Simulation summary

| Formula | Space group | Functional | Result |
|---|---|---|---|
| RbKMnCl6 | P312 | r2SCAN+U+rVV10 | site moments (Mn) 3.15 μB; site moments (Cl) -0.05 μB |
| Pt5InSn | P4/mmm | r²SCAN | plasma frequency 4.60 eV; rms Fermi velocity 6.06 ×10⁵ m/s; resistivity times mean free path 15.8 ×10⁻¹⁶ Ω m²; lowest plasma frequency 4.36 eV; highest plasma frequency 4.72 eV; resistivity times mean free path along best axis 14.7 ×10⁻¹⁶ Ω m² |
| orthorhombic FeHf2Sc | Cmcm, #63 | r²SCAN | formation energy 0.01 eV per atom |
| Sc6Sb2Te3Se | C2/m | r²SCAN | formation energy -1.33 eV per atom |